1. C (Fd-3m), Mg on C's site next to a vacancy of C, charge -3, spin 1/2, about Ci symmetry, nucleus: Mg with 6 C at 2.05 to 2.07 Å, part of the defect, 2.06 Å from the atom with the most spin: DD-PBE0 on HSE06 geometries (remark: the isotropic part lacks core polarization) isotropic part of the ²⁵Mg hyperfine tensor 8.33 MHz, anisotropic ²⁵Mg hyperfine coupling constant b (A∥ = a + 2b) -0.22 MHz
2. h-BN (P6$_{3}$/mmc), defect pair of Mg substituting for B and Mg substituting for B ($\mathrm{Mg_{B}}$–$\mathrm{Mg_{B}}$), at the measured lattice, charge -1, spin 1/2, about C1 symmetry, nucleus: Mg with 4 N at 1.89 to 2.37 Å, part of the defect, 2.0 Å from the atom with the most spin: PBEsol on HSE06 geometries (remark: this charge is never the stable one; the isotropic part lacks core polarization) isotropic part of the ²⁵Mg hyperfine tensor 5.11 MHz, anisotropic ²⁵Mg hyperfine coupling constant b (A∥ = a + 2b) -0.51 MHz